clean (100) surface of silicon with buckled dimers in a p(2×2) arrangement, one impact of a neutral 75 eV Ar atom, normal incidence, aimed at a point 0.1 Å from the middle of the widest gap between the top atoms, trajectory passing 2.00 Å from a Si atom 1.4 Å below the top and 0.10 Å from a Si atom 2.7 Å below the top, slab at 0 K, at peak force on the projectile; PBEsol on r²SCAN geometries (remark: not checked against measurements; one trajectory, not a mean); system potential energy measured from that of the unperturbed target and the free projectile: 32.82 eV
amorphous indium gallium zinc oxide with an atomic ratio of In:Ga:Zn = 5:1:6, In atom (neighbours O at 2.04, 2.09, 2.14, 2.16 and 2.29 Å; nearest metal In at 3.07 Å; 2.15 Å from the defect) at an O vacancy (charge +2; the missing O was bonded to 3 In; nearest metals In at 2.1 Å, In at 2.3 Å, In at 2.4 Å, In at 3.0 Å and In at 3.2 Å); LAK on r²SCAN geometries (remark: such values missed their lab check, which had only other elements; a learned potential made the glass); ¹¹⁵In quadrupolar coupling constant C_Q: -227 MHz; η$_Q$: 0.71
HfZrO4 (space group Pc), La on Hf's site next to Sc on Hf's site, polar orthorhombic phase, Hf and Zr in alternate (001) planes, charge -1, spin 1/2, about C1 symmetry, nucleus: O with 1 O at 2.08 Å, 1 Zr at 2.09 Å, 1 Sc at 2.10 Å and 1 La at 2.31 Å, with the most spin; PBEsol on HSE06 geometries (remark: this charge is never the stable one); isotropic hyperfine interaction with the oxygen-17 nucleus: -42.7 MHz; uniaxial hyperfine constant b of the oxygen-17 nucleus (A∥ = a + 2b): -71.1 MHz; ¹⁷O quadrupole coupling constant: -7.07 MHz; spin density integrated over the atom's Voronoi cell: 0.450 electrons
wurtzite GaN (space group P63mc), Mn on Ga's site next to interstitial F, charge -1, spin 2, about Cs symmetry, nucleus: N with 1 Mn at 1.95 Å and 3 Ga at 1.95 to 1.96 Å, 1.95 Å from the atom with the most spin; HSE06 hybrid DFT; isotropic ¹⁴N hfcc: -3.35 MHz; ¹⁴N anisotropic hyperfine constant b (A∥ = a + 2b): -0.73 MHz; ¹⁴N NQCC: -0.32 MHz; quadrupolar asymmetry parameter η$_Q$: 0.26; spin density integrated over the atom's Voronoi cell: -0.014 electrons; net s-electron spin within the atom's projector augmented-wave sphere: -0.005 electrons
Si substituting for Al at the coincidence interface of Al3Sc(111) with Si-terminated 3C-SiC(111), A = 1.16 nm² per solute, coincidence lattice of 4:13 surface meshes, azimuthal rotation 13.9°, SiC strained by 4.1% and 4.1%; r2SCAN meta-GGA (remark: this method missed its lab check; an idealized interface, with no sites tried inside the SiC; the conductor would break within itself first; includes a transfer of charge that parted faces wouldn't have); effect of solute on work of separation, per solute atom, Rice-Wang (positive = cohesion-enhancing, negative = embrittling), SiC-side fracture surface carrying the solute: 0.59 eV; ΔW$_{sep}$/A, solute on the SiC fracture surface: 0.08 J m⁻²
La$_2$Si$_2$O$_7$ glass, reaction Si-O + H2 → Si-H + H-O of one molecule with one Si-O bond, attack on the Si of one SiO4 unit, at a 1.64 Å bond selected for a low-lying product, leaving O shared by 1 Si and 2 La at 96° and 108° to that bond; transition-state theory on r²SCAN+rVV10 (remark: not checked against measurements; a learned potential made the glass; other bonds change too; the search is unsure in glasses with a metal; the highest of 3 saddles; a higher saddle may lie on the way; no tunnelling or back reaction); decadic logarithm of the rate in s⁻¹, normalised per bond, with the dissolved molecules in equilibrium with 1 bar of gas at 400 °C: -4.6; decadic logarithm of the rate in s⁻¹, normalised per bond, with the dissolved molecules in equilibrium with 1 bar of gas at 900 °C: 0.1
hafnon (HfSiO$_4$), zinc substituting for hafnium (Zn$_{\mathrm{Hf}}$), net charge -1, electron spin 1/2, roughly Cs local symmetry; PBEsol on HSE06 geometries (remark: this charge is never the stable one); total net spin on hafnium atoms: -0.01 electrons; total net spin on oxygen atoms: 1.01 electrons; total net spin on silicon atoms: -0.01 electrons; total net spin on zinc atoms: 0.01 electrons
a-GaZnO (Ga:Zn = 2:1), O atom (bonded to 3 Ga at 1.86 to 1.87 Å), quenched structure 3, no defects; HSE06 on r²SCAN geometries (remark: such values missed their lab check; a learned potential made the glass); C_Q(¹⁷O): 5.19 MHz
Al$_{0.25}$Ga$_{0.75}$N with SiO$_2$ films on its polar faces, added O atom (bonded to 1 Al at 1.80 Å and 2 Ga at 1.90 to 1.92 Å; 1.1 Å into the Al0.25Ga0.75N from the interface at the N face (000-1) of Al0.25Ga0.75N) at an N dangling bond (backed by two Ga and one Al) with O in place of the N (charge 0; 1.1 Å into the Al0.25Ga0.75N from the interface at the N face (000-1) of Al0.25Ga0.75N) in a stack; HSE06 ΔSCF (remark: atoms' shifts narrowly missed their lab check; one small model of the interface; includes this model's interface dipole); ΔE$_B$(O 1s) referenced to the average line position inside the a-SiO$_2$ layer without the defect: -0.19 eV
amorphous indium gallium zinc oxide with an atomic ratio of In:Ga:Zn = 1:3:6, O atom (of a hydroxyl; neighbours Ga at 1.93 Å (which has 4 O), Ga at 1.98 Å (4 O); H at 0.975 Å; 0.98 Å from the defect) at interstitial H (charge +1; as a hydroxyl; nearest metals Ga at 2.4 Å, Ga at 2.5 Å, Zn at 2.8 Å, In at 3.4 Å and Zn at 3.5 Å); r²SCAN with a full core hole (remark: such values missed their lab check; a learned potential made the glass); defect-induced shift of the same atom's O K-edge onset: 2.34 eV; change in oxygen K-edge X-ray absorption centroid energy from that of the same atom without the defect: 1.16 eV
a-InGaO (In:Ga = 3:1), O atom (bonded to 3 In; to 4 In without the defect; 3.99 Å from the defect) at interstitial H (charge -1; as a hydroxyl; nearest metals In at 2.5 Å, In at 2.5 Å, In at 2.6 Å, In at 2.8 Å and In at 3.2 Å); r2SCAN meta-GGA (remark: not checked against measurements; a learned potential made the glass; metals trap two of the electrons, and in HSE06 such forms are almost never as stable as charge +1; includes a lasting rearrangement of the glass; without the cell's charged background, about 0.2 eV higher per unit of positive charge; with the core hole its sign may differ); initial-state ΔBE(O 1s) vs. the O mean in the defect-free film: 0.08 eV; initial-state O 1s core-level binding energy shift relative to the same atom in the defect-free structure: -0.28 eV
otherwise clean pseudomorphic Si$_{0.5}$Ge$_{0.5}$(001)-2×1 on Si (−2.0% in-plane strain), reaction Si2H5* → SiH2* + SiH3* (decomposition of an adsorbed fragment; the group's SiH3 moves to a surface Si atom that is two bonds from its site, and its Si atom bonds to a surface Ge atom that is two bonds from its site) at the two atoms of one dimer (Si-Si2H5 and Si-H), A = 2.36 nm² per surface cell; r²SCAN+rVV10 (remark: this method missed its lab check on barriers; a lower path may exist; one random arrangement of the alloy; the reference surface isn't in its lowest form); activation barrier from the start of the path: 1.91 eV
amorphous Ga-Zn oxide (Ga:Zn = 1:1), O atom (bonded to 2 Ga and 2 Zn; 3.12 Å from the defect) (the lower in coupling of 2 such) at an O vacancy holding two H (charge 0; as two H on metals; the missing O was bonded to 2 Ga and 1 Zn; nearest metals Ga at 1.8 Å, Ga at 1.9 Å, Zn at 2.4 Å, Zn at 2.6 Å and Ga at 3.4 Å); r2SCAN meta-GGA (remark: such values missed their lab check; a learned potential made the glass; includes a lasting rearrangement of the glass; the sign means little, as η is near 1); C_Q(¹⁷O): -2.92 MHz; η$_Q$: 0.92
AlHCl adsorbed on Al/Cu-terminated θ-CuAl$_2$(101); optB88-vdW//rev-vdW-DF2 (remark: the same calculation in rev-vdW-DF2 missed its lab check); formation energy from bulk Al and gaseous HCl: -1.74 eV
clean InP(110) surface, etch step COF2(g) → COF (on 1 P) + F (on 1 In) (COF2 breaking its C-F bond), surface area of 1.47 nm² per cell; rev-vdW-DF2//r²SCAN+rVV10 (remark: not checked against measurements; the path starts from an adduct; the saddle covers only a later part of the step); ΔE‡ relative to the adsorbed state: 0.02 eV; energy of the transition state relative to the isolated reactants: -0.60 eV; overall barrier (largest rise from any state to a later one): 0.02 eV
luzonite Ga3AlAs4 (space group P-43m), interstitial Ti, an ordered alloy, in the growth that favours it most, with chemical potentials relative to the elements of -1.32 eV for Ti; r²SCAN with HSE06 band edges (remark: a lower state may be missing; not checked against measurements); defect formation energy at the valence band maximum (q = +2): 1.40 eV; defect formation energy at the valence band maximum (q = +1): 1.90 eV; defect formation enthalpy with the Fermi energy at midgap: 2.73 eV
rhodium (111) surface, bare before adsorption, with 5.4 × 10¹⁴ N atoms/cm² adsorbed, removal of one surface atom as Rh(g), surface area of 0.75 nm² per cell; r²SCAN+rVV10 (remark: not checked against measurements; an upper bound; r2SCAN+rVV10's magnetism here may be an artefact); removal energy of the most easily removed site found, with surface species providing any ligands: 6.80 eV
cubic Ni (space group Fm$\bar{3}$m), A-type step on the (111) surface, 7-fold coordinated Ni atom (neighbors within 2.94 Å) on the stepped (335) surface with 7.8 Å wide terraces and unreconstructed single-layer steps; DFT (PBEsol); atomic shift from the bulk-truncated position perpendicular to the vicinal plane (positive toward the vacuum): -0.11 Å; average relative bond-length change Δd/d$_{bulk}$: -1.9 %; centre of the occupied d band (ε$_d$ − E$_F$): -1.67 eV; local magnetic moment: 0.73 Bohr magnetons
cubic Ir (space group Fm$\bar{3}$m), (111) cleavage through a layer of interstitial H, H areal density 7.82 nm⁻², i.e. 1 per 2 in-plane primitive cells, uncharged cell, interlayer spacing 2.22 Å at the cut; r²SCAN+rVV10 on r²SCAN geometries (remark: not checked against measurements); change in rigid work of separation per H atom relative to the pure crystal: -1.37 eV; peak cohesive stress in unrelaxed cleavage, approximated by the stress at r2SCAN's peak-stress opening: 32.9 GPa; peak traction change Δσ$_{max}$/σ$_{max}$,0 relative to the pure crystal (estimated at the r²SCAN peak opening): -26.9 %
vapor-phase conversion of MoOCl$_4$ and GeH$_4$ into MoH(O)Cl$_3$ and GeH$_3$Cl by exchange of ligands; PW6B95-D3(BJ)//ωB97X-D3(BJ) (remark: not checked against measurements); ΔH$_r$(T = 298 K): -11.0 kJ/mol
monolayer AlGaSe$_3$ in the α-In$_2$Se$_3$ structure with atomic sequence Se–Al–Se–Ga–Se from bottom to top, polarization-flipped form with the fourfold metal on top, at the lattice of the polar form with the fourfold metal at the bottom; DFT-LDA (remark: not checked against measurements); E$_{VBM}$ − E$_{vac}$ (top side): -4.994 eV; CBM energy referenced to the top-surface vacuum level: -3.844 eV
hexagonal-phase La$_2$O$_3$(0001), bare, band of the Hf-O stretch of O bonded to Hf and two La (one mode per cell) at the reacting site after the step HfCl4 → HfCl3* + Cl*, in-plane cell area of 1.2 nm²; DFT (PBEsol) (remark: not checked against measurements; other bonds also changed, which the equation doesn't show; the product may have lower forms; rough, from few k-points); I$_{IR}$ per cell (in-plane, x + y): 78 km/mol
single O atom inserted into amorphous Ti$_{42}$Si$_8$N$_{50}$, in one cell, at the most stable site, with nearby atoms Si 1.67, Ti 2.08, Ti 2.23 Å away; r2SCAN meta-GGA (remark: a most stable site has a host atom moved to another place, and a lower one may have been missed; a learned potential made the glass); atoms-in-molecules (AIM) net charge on the O atom: -1.52 e; approximate partial molar volume of oxygen (per atom): 0.8 Å^3; maximum host-atom displacement (Ti atom): 2.23 Å
Pca2₁ ZrO$_2$ with 6.25% Eu on cation sites, compensated by vacancies on 1.56% of O sites, cell and ions relaxed to zero stress, single Zr$_{30}$Eu$_2$O$_{63}$ SQS cell; DFT (PBEsol) (remark: not checked against measurements); Hill bulk modulus, B$_H$: 206 GPa; shear modulus (Voigt–Reuss–Hill average): 92 GPa
aqueous-phase hydrolysis of the Si-N linkage by water in the SiF$_3$-N(CH$_3$)$_2$ cluster representing SiCN, extra explicit H2O: 3, medium: pure water, mechanism: associative; PBE0-D3(BJ)/SMD//B3LYP-D4 (remark: this method missed its lab check); relative Gibbs energy of the post-reaction complex (25 °C, separated reactants as zero): -99.1 kJ/mol
a-InGaO (In:Ga = 2:1), Ga atom (bonded to 4 O; 3.71 Å from the defect) at interstitial H (charge -1; as H on metal; nearest metals In at 1.8 Å, In at 2.0 Å, Ga at 2.7 Å, In at 3.5 Å and In at 3.6 Å); r2SCAN meta-GGA (remark: not checked against measurements; a learned potential made the glass; usually not the lowest form at this charge; includes a lasting rearrangement of the glass; without the cell's charged background, about 0.2 eV higher per unit of positive charge; with the core hole its sign may differ); initial-state ΔBE(Ga 1s) vs. the Ga mean in the defect-free film: 0.18 eV; initial-state Ga 1s core-level binding energy shift relative to the same atom in the defect-free structure: 0.15 eV
surface step AlH(CH$_3$)$_2$I* + Cu* → Al(CH$_3$)$_2$I* + CuH* on the Al/Cu-terminated (001) surface of η2-CuAl, indexed with axes b < c < a; harmonic transition-state theory on RPBE//rev-vdW-DF2 (remark: the saddle is only one stage's, and another may be higher; the barrier may be too low, as DFT didn't follow the whole path; DFT didn't follow the whole path); log10(k$_f$/s⁻¹) at 200 °C, per site at unit coverages: 10.2; log10(k$_f$/s⁻¹) at 300 °C, per site at unit coverages: 10.5; log10(k$_f$/s⁻¹) at 400 °C, per site at unit coverages: 10.7; log10 of the reverse rate constant in s⁻¹ at 300 °C, per site at unit coverages: 8.2
SiH3 adsorbed on Mo(321) precovered with 1.8 acac per nm², 1.67 nm² cell, acac: acetylacetonate; RPBE//rev-vdW-DF2 (remark: the same calculation in rev-vdW-DF2 missed its lab check on clean surfaces; the layer has a lower arrangement that the search missed); formation energy ΔE$_f$ with respect to gaseous SiH$_4$ and H$_2$: -1.98 eV
InN (0001) surface, 2×2, In adatoms, otherwise adsorbate-free, reaction N2H4(g) → N2H3* + H* (dissociative adsorption; N2H3 goes to the In rest atom and H to the In adatom) at an adatom and the nearest rest atom (bare In and bare In), A = 1.30 nm² per surface cell; r²SCAN+rVV10 (remark: not checked against measurements; a structure isn't fully relaxed; its electronic state is in doubt; the surface has already gained unpaired spins); binding energy before reaction (negative if bound): -1.67 eV
orthorhombic ZrSi$_2$ (space group Cmcm), suspended (001)-oriented film, 1.83 nm in thickness,, number of atomic layers: 10, T: 300 K, transport axis: [1$\bar{1}$0]; RPBE on rescaled r²SCAN geometries (remark: not checked against measurements); width-normalized ballistic conductance: 4.49 G₀/nm; ballistic electrical conductance divided by cross-section area: 0.189 ×10¹⁵ S/m²; area-normalized ballistic conductance relative to bulk: 0.813; σ/σ$_{bulk}$ in the constant relaxation time approximation with τ = τ$_{bulk}$: 0.525
Ru(10-10) with 1.1 Cl per nm² on its terrace, etch step *RuCl2 + *Cl → RuCl3(g) (the Ru is an adatom, and takes Cl from the terrace), 0.92 nm² cell; r²SCAN+rVV10 (remark: its electronic state is in doubt; r2SCAN+rVV10's magnetism here may be an artefact; the open-shell product is less sure); zero-point vibrational energy correction to the reaction energy, final state the separated products: -0.03 eV
tetragonal (P42/nmc) ZrO$_2$ doped with 12.5 at.% Ce (cation basis), epitaxially strained to the (111) plane of the polar phase at -2% biaxial strain, in its own lowest-energy orientation, single Zr$_{28}$Ce$_4$O$_{64}$ SQS; r2SCAN meta-GGA (remark: the same calculation in r2SCAN+rVV10 missed its lab check); energy above the polar Pca2_1 film: -4.3 meV per formula unit